Computed values

N<sub>i</sub><sup>0</sup> in SrIr<sub>2</sub>Si<sub>2</sub> [I4/mmm] (25-atom host supercell) was studied in DFT-PBEsol, where its density of electronic states g(E) within roughly 0.4 eV on either side of the Fermi level equals 0.313 states/eV per atom.
Bi<sub>Mo</sub> (site 1 of 3) in Ti<sub>5</sub>Mo<sub>3</sub>N<sub>4</sub> [Pmm2] (1 out of 6) was studied in DFT-PBEsol, where its density of electronic states g(E) within roughly 0.4 eV on either side of the Fermi level equals 0.648 states/eV per atom.
Bi<sub>Ti</sub> (6-fold site) in Ti<sub>4</sub>ZnN<sub>3</sub> [P6<sub>3</sub>/mmc] (x_Bi = 12.5%) was studied in HISS+SOC, where its density of electronic states g(E) within roughly 0.4 eV on either side of the Fermi level equals 0.300 states/eV per atom.
Within DFT-PBEsol, SnSi4C [Cm] is found to have a density of electronic states g(E) within roughly 0.4 eV on either side of the Fermi level of 0.148 states/eV per atom.
Within DFT-PBEsol, Ba3AsO [Pm-3m] is found to have a density of electronic states g(E) within roughly 0.4 eV on either side of the Fermi level of 0.478 states/eV per atom.
YNi<sub>3</sub>Cu<sub>2</sub> [P6/mmm] was studied in vdW-DF3-opt1, where its density of electronic states g(E) within roughly 0.4 eV on either side of the Fermi level equals 0.759 states/eV per atom.
Rh<sub>Pt</sub> in Pt<sub>3</sub>In<sub>2</sub> [P6<sub>3</sub>/mmc] (1 out of 24) was studied in HISS, where its density of electronic states g(E) within roughly 0.4 eV on either side of the Fermi level equals 0.187 states/eV per atom.
La<sub>2</sub>Au<sub>3</sub>Cu [Pmm2] was studied in DFT-HSE06, where its density of electronic states g(E) within roughly 0.4 eV on either side of the Fermi level equals 0.575 states/eV per atom.